Computed values

V_Ge near the interface of SiO2 on a strain-relaxed Si0.25Ge0.75(001) substrate, 6.1 angstroms inside the Si0.25Ge0.75 from interface 2, at a site with 3 Ge and 1 Si bonds | hybrid DFT (HSE06) (remark: one site in one model; this method missed its lab check) | isotropic Ge-73 hyperfine coupling of the atom with the most spin (charge state -3): -182.4 MHz